CHOH adsorbed on η2-CuAl(001) terminated by Al and Cu (axes b < c < a) | RPBE//rev-vdW-DF2 (remark: the same calculation in rev-vdW-DF2 missed its lab check) | formation energy w.r.t. CH₄(g) + H₂O(g) + H₂(g) 2.06 eV
cobalt (Co) (Fm3̄m), sheared along [11̄0] on (111), cell otherwise free to relax | PBEsol | strain normal to the shear plane at 17.5% shear strain 0.5 %
silver (Ag) (Fm3̄m), sheared along [001] on (110), cell otherwise free to relax | r2SCAN | shear modulus G at small strain 42 GPa
bare β-Ga2O3(010), etch step PF3(g) → F (on 2 Ga) + PF2 (on 1 Ga and 1 O), with the surface's Ga-O parted (PF3 breaking its P-F bond), 1.37 nm² cell | r²SCAN+rVV10 (remark: the saddle covers only a later part of the step; the surface is metastable, as it has a lower form) | scissile F–P bond length in the transition structure 1.89 Å
amorphous gallium-zinc oxide (2:1 Ga:Zn), Zn atom (bonded to 4 O; 2.69 Å from the defect) at an O vacancy holding two H (charge +2; as one H on metal and a hydroxyl; the missing O was bonded to 2 Ga and 2 Zn; nearest metals Ga at 1.9 Å, Zn at 1.9 Å, Ga at 2.4 Å, Zn at 2.5 Å and Zn at 3.3 Å) | HSE06 on r²SCAN geometries (remark: such values missed their lab check; a learned potential made the glass) | ⁶⁷Zn quadrupolar coupling constant C_Q 14.4 MHz
rutile germanium dioxide (P4₂/mnm), substitutional cadmium on the germanium site, charge -1, spin 1/2, about D2h symmetry, nucleus: Ge with 6 O at 1.79 to 1.93 Å, 3.48 Å from the atom with the most spin, mean of 4 alike | PBEsol on HSE06 geometries | C_Q(⁷³Ge) 37.9 MHz | Voronoi atomic spin population ρ 0.000 electrons
bare Pd(111), surface Pd atom (bonded to 9 Pd, and to O of the adsorbate; 0.1 Å above the adsorbate-free surface's top heavy atom) beside intact adsorbed MoO2Cl2, coverage 0.95 per nm² | r²SCAN ΔSCF on r²SCAN+rVV10 geometries (remark: its lab check passed, but had no case like this; at best metastable, as a reacted form is lower) | binding energy of the Pd 3d5/2 photoemission line (zero at the Fermi level, calibrated using one measured line) 335.02 eV | Pd 3d5/2 CLS relative to the substrate component -0.07 eV | Pd 3d5/2 initial-state shift vs. the substrate line -0.11 eV | Pd 3d5/2 XPS shift due to final-state effects, measured from the substrate's own peak 0.04 eV
one oxygen atom introduced into the amorphous Ta₃₆Si₁₄N₅₀ structure, single cell, lowest-energy site, Ta neighbors at 2.09, 2.23, 2.26 and 2.42 Å, no ZPE | r2SCAN (remark: not checked against measurements; a cell of the glass isn't fully settled; a most stable site has a host atom moved to another place, and a lower one may have been missed; a learned potential made the glass) | incorporation energy per atom at the most stable site (triplet O₂ gas reference) -4.46 eV
uncoated beta-Mo₂N(001), ordered monolayer of the carboxylic acid C7H6O2 (R-COOH → RCOO* + ½ H2, R = phenyl), 2-molecule cell, 3.69 molecules/nm² | BEEF-vdW on rev-vdW-DF2 geometries (remark: this kind of calculation missed its lab check; r2SCAN+rVV10's magnetism here may be an artefact; such changes were mostly too negative) | work function shift relative to the uncoated surface -0.83 eV
initially clean Si(100)-p(2×2) (asymmetric dimers) with 5.1 F/nm² added, recoil ejection of SiF from the surface, SiF with 3 Si-Si bonds to the surface given 8.243 eV of translational energy straight out along the normal, its Si starting 1.51 Å under the highest atom, single run in a 1.18 nm² cell at 0 K | r²SCAN molecular dynamics | SiF height at 9.11 fs relative to its initial position 0.52 Å | SiF height at 19.12 fs relative to its initial position 1.02 Å | SiF height at 31.21 fs relative to its initial position 1.51 Å | SiF height at 46.28 fs relative to its initial position 2.02 Å | SiF height at 62.44 fs relative to its initial position 2.50 Å | SiF height at 83.3 fs relative to its initial position 3.03 Å
monoclinic HfO2 (P21/c), Mg on Hf's site next to Y on Hf's site, charge -1, atom: O with 1 O at 1.50 Å, 1 Mg at 2.08 Å, 1 Hf at 2.21 Å and 1 Y at 2.85 Å, 2.1 Å from the defect | r²SCAN ΔSCF (remark: such values missed their lab check; less sure, as charge may have moved towards the hole) | O 1s BE shift referenced to the same crystallographic site in the pristine host 2.02 eV | O 1s core-level binding energy shift relative to the average over O sites in the perfect crystal 1.77 eV | final-state term of the O 1s CLS (referenced to the equivalent site in the defect-free bulk) 0.12 eV
silicon carbodiimide nitride (Si₂CN₄) (Aea2), substitutional lanthanum on the carbon site | HSE06 (remark: less sure for a partly filled d or f shell; the host's gap may be too narrow; not checked against measurements) | triple donor level (3+/2+) above E_v 1.31 eV | triple donor level (3+/2+) below E_c 4.48 eV | double donor level (2+/+) above E_v 1.66 eV | double donor level (2+/+) below E_c 4.12 eV | donor level (+/0) above E_v 1.92 eV | donor level (+/0) below E_c 3.86 eV